Computed values

- bare TiSi2 (001) substrate (C54 phase), surface Ti atom (bonded to 8 Si, and to O and C of the adsorbate; level with the adsorbate-free surface's top heavy atom) beside intact adsorbed Mo(CO)6, areal coverage of 0.64 per square nanometer: PBEsol ΔSCF on r²SCAN+rVV10 geometries (remark: its lab check passed, but had no case like this; the thin slab distorts; the surface is metastable, as it has a lower form; its calibration, in a metal, may not carry over; at best metastable, as a reacted form is lower) core-level Ti 2p3/2 binding energy (from the Fermi level, calibrated to one measured line) 453.88 eV
- sinoite (Si2N2O), cobalt replacing silicon, charge -1, spin 2, about C1 symmetry, nucleus: Si with 1 O at 1.63 Å and 3 N at 1.68 to 1.73 Å, 3.01 Å from the atom with the most spin: HSE06 (remark: the isotropic part lacks core polarization) isotropic ²⁹Si hyperfine coupling a 2.11 MHz, axial ²⁹Si hyperfine coupling b (A∥ = a + 2b) -0.34 MHz
- α-cristobalite SiO2(101) with 4.9 NH2 per nm², etch step (*O)3Si(NH2) + HF(g) + H2O(g) → (*O)3SiF + H2O(g) + NH3(g) (HF replacing NH2, with H2O as the proton's relay), 1.63 nm² cell: transition-state theory on rev-vdW-DF2//r²SCAN+rVV10 (remark: r2SCAN+rVV10 missed its lab check on barriers; the surface is metastable, as it has a lower form) log10 of the rate constant of crossing the barrier in s⁻¹ (from the adsorbed state, 25 °C) -0.5, log10 of the rate constant of crossing the barrier in s⁻¹ (from the adsorbed state, 250 °C) 4.8, log10 of the rate constant of crossing the barrier in s⁻¹ (from the adsorbed state, 600 °C) 7.5
- adsorbate-free Si(001)-(2x1), band of the bend of SiH bonded to three Si (2 modes per cell) at the reacting site after the step Ge2H6(g) → Ge2H5* + H* (at neighbouring atoms of two dimers in one row (bare Si and bare Ge)), 2.4 nm² supercell: r²SCAN+rVV10 (remark: the product may have lower forms) harmonic wavenumber (intensity-weighted mean) 629 cm-1, harmonic wavenumber with D in place of H 461 cm-1
- short-circuited Au(001)/PbZr0.5Ti0.5O3(001)/Au(001) capacitor with a tetragonal P4mm film, 16 cation planes thick, ending in (Zr,Ti)O2 below and PbO above, ordered alloy, fcc Au strained to fit the film, abrupt single-domain model, at the bottom electrode: PBEsol on r²SCAN+rVV10 geometries (remark: the same calculation in r2SCAN+rVV10 missed its lab check; sensitive to the k-mesh; includes any change in the interface's bonding) change in the electron barrier on polarization switching (pointing away from the electrode minus toward it) 1.18 eV
- adsorbate-free AlN(10-10), ordered monolayer of the sulfonic acid C8H18O3S (R-SO3H → RSO3* + H*, R = octyl, H* on a surface anion), 2-molecule cell, 4.32 molecules/nm²: BEEF-vdW on rev-vdW-DF2 geometries (remark: this kind of calculation missed its lab check; such changes were mostly too negative) change in work function on coating (the step in the vacuum level, with no band bending) -0.53 eV
- a-GaZnO (Ga:Zn = 1:5), Ga atom (with a share of the trapped electrons; neighbours O at 1.88, 1.88 and 1.99 Å; nearest metal Zn at 2.50 Å; 2.54 Å from the defect) at interstitial H (charge -1; as a hydroxyl; nearest metals Zn at 2.3 Å, Zn at 2.4 Å, Zn at 2.5 Å, Ga at 2.5 Å and Zn at 2.7 Å): r²SCAN (remark: such values missed their lab check; a learned potential made the glass; metals trap two of the electrons, and in HSE06 such forms are almost never as stable as charge +1; includes a lasting rearrangement of the glass) quadrupole coupling C_Q of ⁷¹Ga -22.0 MHz, field-gradient asymmetry η 0.52
- amorphous-phase In2O3, O atom (bonded to 4 In; 3.22 Å from the defect) at an O vacancy (charge +2; the missing O was bonded to 4 In; nearest metals In at 2.5 Å, In at 2.5 Å, In at 2.5 Å, In at 2.7 Å and In at 3.5 Å): LAK on r²SCAN geometries (remark: such values missed their lab check; a learned potential made the glass) quadrupole coupling C_Q of ¹⁷O 1.98 MHz
- hexagonal La2O3, pair made of aluminum replacing lanthanum and germanium replacing lanthanum, charge -1, C1 but nearly Cs symmetry, local vibrational mode: the 3rd highest of 4, mainly a stretch of O-Al: HSE06 at r²SCAN's lattice (remark: its lab check passed, but had no case like this) harmonic wavenumber 655 cm-1
- fluorinated wurtzite ZnO (10-10) surface with an F coverage of 11.9 nm⁻², ligand transfer F* + BCl3 → Cl* + BFCl2, which hands Cl to a top Zn atom (originally bonded to 4 F and 1 O; already with 1 Cl in place of as many F), surface unit cell of 1.34 nm²: rev-vdW-DF2//r²SCAN+rVV10 (remark: r2SCAN+rVV10 missed its lab check on barriers; a barrierless path may exist; the saddle covers only part of the step; the surface is metastable, as it has a lower form) activation barrier (from the start of the path) 0.11 eV, transition-state energy (relative to the separated reactants) -0.25 eV, reverse barrier (from the adsorbed products) 1.01 eV
- Hf(HBr)(NH2)Br3* fragmentation step giving Hf(NH2)Br3* + HBr* on a HfN(100) slab with an Hf/N mixed termination: harmonic transition-state theory on rev-vdW-DF2 (remark: this method missed its lab check on barriers; freeing the products takes more than this barrier; a reactant or product has no intact minimum) log10 of the forward rate constant in s⁻¹ (200 °C) 10.4, log10 of the forward rate constant in s⁻¹ (300 °C) 10.7, log10 of the forward rate constant in s⁻¹ (400 °C) 10.9
- Y-doped polar orthorhombic HfO2 (Pca2₁) with Y on 6.25% of cation sites and charge-compensating vacancies on 1.56% of O sites, biaxially strained (-1%) (111) film, single Hf30Y2O63 SQS, coherent polarization reversal by exchange of the polar and nonpolar spacer layers: r²SCAN+rVV10 volume per cation site (at the transition state) 33.16 Å³, computed band gap (at the transition state) 4.24 eV
- InAlP2 (P-4m2) with Te on 1.56% of the P sites (3.4×10²⁰ cm⁻³), ordered alloy, periodic array of neutral dopants, at the undoped r2SCAN lattice, no spin-orbit coupling: TASK on r²SCAN geometries (remark: the same calculation in HSE06 missed its lab check; the sampled k-points may miss some valleys) Fermi level above the valence band edge 2.577 eV, optical effective mass of the electrons 0.507 m_e, unscreened plasma energy 0.962 eV
- TiTaN2 in I41/amd: PBEsol on rescaled r²SCAN geometries formation energy -1.53 eV/atom
- aqueous cleavage of the Si-O bond of Si(OH)-O at a corner of the cube Si8O12, whose other corners bear H (a cluster model of SiO2) by acid hydrolysis with H3O⁺, 3 extra explicit H2O, [etchant] = 1 M, associative pathway: ωB97M-V/SMD//B3LYP-D4 (remark: this method missed its lab check; in ωB97M-V/SMD it lies below a neighboring minimum, so is no barrier from that side; probably too high, as the hydronium must stay beside the bond) Gibbs energy of the second transition state relative to the separated reactants (2 H transfers, 25 °C) 95.8 kJ/mol
- the gas-phase protolysis RuF5 + CH3CH(CH3)OH → Ru(CH3CH(CH3)O)F4 + HF: ωB97X-D3(BJ) reaction entropy at 298 K and 1 bar -26.6 J/(mol K), zero-point contribution to the reaction enthalpy -6.7 kJ/mol